Task: estimate the r²SCAN ΔSCF result for V_O–Al_Y in C-type Y₂O₃ (charge -2, on the Y site with 6 O at 2.25 to 2.33 Å, atom: Al with 2 O at 1.83 Å, part of the defect) (remark: such values missed their lab check, which had only other elements).
Answer: Al 2p XPS chemical shift vs. Al on the Y site (q = 0) -2.59 eV, initial-state Al 2p binding-energy shift with respect to the Al_Y defect with charge 0 -1.47 eV and final-state contribution to the Al 2p core-level shift relative to Al on the Y site in charge state 0 -1.12 eV

Q: What does HSE06 ΔSCF give for an Al atom (bonded to 4 O at 1.70 to 1.84 Å; 2.6 Å from the defect's centre; 4.4 Å into the amorphous Al2O3 from the interface) at an O vacancy (charge +2; 5.1 Å into the amorphous Al2O3 from the interface) in a stack of amorphous HfO₂ film on amorphous Al₂O₃ (remark: atoms' shifts narrowly missed their lab check; one small model of the interface; includes a wider rearrangement of the stack; the frozen core made Al's shifts 12% off in test molecules)?
A: The core-level shift (CLS) of Al 2p from its mean binding energy inside the pristine (defect-free) amorphous Al₂O₃ is 1.40 eV.

Task: estimate the r²SCAN ΔSCF on HSE06 geometries result for an Al atom (bonded to 5 O at 1.75 to 1.98 Å; 2.5 Å from the defect's centre; 2.0 Å into the amorphous Al2O3 from the interface) at an O vacancy with added 2 H (charge +2; 1.0 Å into the amorphous Al2O3 from the interface) in a stack of Al₂O₃/Si(001) (remark: atoms' shifts narrowly missed their lab check; one small model of the interface; includes a wider rearrangement of the stack; the passivant doesn't stay bonded at the defect; the frozen core made Al's shifts 12% off in test molecules).
Answer: defect-induced shift in the Al 2p binding energy of the same atom 0.36 eV

Task: estimate the PBEsol ΔSCF on HSE06 geometries result for an Al atom (bonded to 4 N at 1.87 to 1.93 Å; 2.0 Å from the defect's centre; 3.1 Å into the Al0.25Ga0.75N from the interface at the N face (000-1) of Al0.25Ga0.75N) at interstitial H (charge +1; 5.1 Å into the Al0.25Ga0.75N from the interface at the N face (000-1) of Al0.25Ga0.75N) in a stack of polar-oriented Al₀.₂₅Ga₀.₇₅N with Si₃N₄ overlayers (remark: atoms' shifts narrowly missed their lab check; one small model of the interface; the frozen core made Al's shifts 12% off in test molecules).
Answer: ΔEB(Al 2p) with respect to the mean EB inside the Al₀.₂₅Ga₀.₇₅N without the defect 0.54 eV, Al 2p core-level shift in the initial-state approximation, relative to the average for atoms inside the Al₀.₂₅Ga₀.₇₅N in the absence of the defect 0.56 eV and core-hole screening term in the aluminum 2p photoemission shift from the mean line inside the Al₀.₂₅Ga₀.₇₅N before the defect is introduced -0.02 eV

Task: estimate the HSE06 ΔSCF on r²SCAN geometries result for Ge_La–Al_La in A-type La₂O₃ (charge -3, atom: Al with 4 O at 1.76 to 1.80 Å, part of the defect) (remark: such values missed their lab check, which had only other elements).
Answer: Al 2p XPS chemical shift vs. Al on the La site (q = 0) -0.47 eV

Q: What does HSE06 ΔSCF on r²SCAN geometries give for Al on B's site next to O on N's site in h-BN [P63/mmc] (at the measured lattice, charge +1, atom: Al with 3 N at 1.74 to 2.01 Å and 1 O at 1.79 Å, part of the defect) (remark: such values missed their lab check, which had only other elements)?
A: The Al 2p XPS chemical shift vs. Al on the B site (q = 0) is 2.11 eV.

Q: What does PBEsol ΔSCF on r²SCAN geometries give for Ta_Zr–Al_Zr in monoclinic ZrO₂ (charge 0, atom: Al with 6 O at 1.86 to 2.09 Å, part of the defect) (remark: such values missed their lab check, which had only other elements)?
A: The Al 2p XPS chemical shift vs. Al on the Zr site (q = -1) is 0.13 eV.

Q: What does PBEsol ΔSCF on r²SCAN geometries give for Al on Hf's site next to Ba on Hf's site in monoclinic HfO2 [P21/c] (charge -3, atom: Al with 5 O at 1.78 to 2.01 Å, part of the defect) (remark: such values missed their lab check, which had only other elements)?
A: The Al 2p XPS chemical shift vs. Al on the Hf site (q = -1) is -0.79 eV.

Q: What does HSE06 ΔSCF give for an Al atom (bonded to 5 O at 1.78 to 1.96 Å; 3.5 Å from the defect's centre; 2.3 Å into the amorphous Al2O3 from the interface) at interstitial H (charge +1; 1.8 Å into the amorphous Al2O3 from the interface) in a stack of amorphous ZrO₂ film on amorphous Al₂O₃ (remark: atoms' shifts narrowly missed their lab check; one small model of the interface; the frozen core made Al's shifts 12% off in test molecules)?
A: The defect-induced shift in the Al 2p binding energy of the same atom is 0.31 eV.

Q: What does PBEsol ΔSCF on r²SCAN geometries give for Al on Ti's site next to Mg on Ti's site in tetragonal SrTiO3 [I4/mcm] (charge -1, atom: Al with 6 O at 1.80 to 1.95 Å, part of the defect) (remark: such values missed their lab check, which had only other elements)?
A: The Al 2p XPS chemical shift vs. Al on the Ti site (q = -1) is -0.03 eV.

Task: estimate the HSE06 ΔSCF result for an Al atom (bonded to 4 O at 1.75 to 1.91 Å and 1 F at 1.87 Å; bonded to the added F; 2.2 Å into the amorphous Al2O3 from the interface) at an O vacancy with added F (charge +1; 1.8 Å into the amorphous Al2O3 from the interface) in a stack of amorphous Al₂O₃ film on amorphous In₃GaZn₂O₈ (remark: atoms' shifts narrowly missed their lab check; one small model of the interface; includes a wider rearrangement of the stack; the frozen core made Al's shifts 12% off in test molecules).
Answer: core-level shift (CLS) of Al 2p from its mean binding energy inside the pristine (defect-free) amorphous Al₂O₃ 0.46 eV

Q: What does PBEsol ΔSCF on r²SCAN geometries give for Zn_Al in aluminum arsenide (AlAs) (charge -1, atom: Al with 4 As at 2.43 to 2.47 Å, 4.0 Å from the defect) (remark: such values missed their lab check, which had only other elements; one k-point can split like atoms by about 0.3 eV)?
A: The binding-energy shift of the Al 2p photoemission peak from its position in the defect-free material is -0.35 eV.

Task: estimate the HSE06 ΔSCF result for an Al atom (bonded to 3 O at 1.73 to 1.74 Å and 1 Cl at 2.18 Å; bonded to the added Cl; 3.9 Å into the amorphous Al2O3 from the interface) at an O vacancy with added Cl (charge +1; 2.1 Å into the amorphous Al2O3 from the interface) in a stack of amorphous Al2O3 on amorphous InGaZnO4 (remark: atoms' shifts narrowly missed their lab check; one small model of the interface; includes a wider rearrangement of the stack; the frozen core made Al's shifts 12% off in test molecules).
Answer: defect-induced shift in the Al 2p binding energy of the same atom 0.78 eV

Task: estimate the PBEsol ΔSCF on r²SCAN geometries result for F_C–Al_Si in 4H-SiC (4H polytype, charge 0, on the C site with 4 Si at 1.89 Å and the Si site with 4 C at 1.89 to 1.90 Å, atom: Al with 1 F at 1.85 Å and 3 C at 1.93 to 1.95 Å, part of the defect) (remark: such values missed their lab check, which had only other elements).
Answer: Al 2p XPS chemical shift vs. Al on the Si site (q = -1) 1.38 eV

Task: estimate the PBEsol ΔSCF on r²SCAN geometries result for Nᵢ–Ga_Al in aluminum nitride (AlN) (charge +3, atom: Al with 5 N at 1.84 to 2.30 Å and 3 Al at 2.59 to 2.60 Å, 2.3 Å from the defect) (remark: such values missed their lab check, which had only other elements).
Answer: binding-energy shift of the Al 2p photoemission peak from its position in the defect-free material 1.66 eV

Q: What does PBEsol ΔSCF on HSE06 geometries give for an Al atom (bonded to 3 N at 1.87 to 1.91 Å; 1.9 Å from the defect's centre; 1.0 Å into the Al0.25Ga0.75N from the interface at the N face (000-1) of GaN) at an N vacancy (charge 0; spin moment 1 μB; 1.6 Å into the Al0.25Ga0.75N from the interface at the N face (000-1) of GaN) in a stack of commensurately strained Al₀.₂₅Ga₀.₇₅N on (0001) GaN (remark: atoms' shifts narrowly missed their lab check; one small model of the interface; the alloy is an ordered stand-in; the mean of any spin-split line; includes a move of the unpaired electrons, which photoemission may not show; the frozen core made Al's shifts 12% off in test molecules)?
A: The defect-induced shift in the Al 2p binding energy of the same atom is 0.03 eV.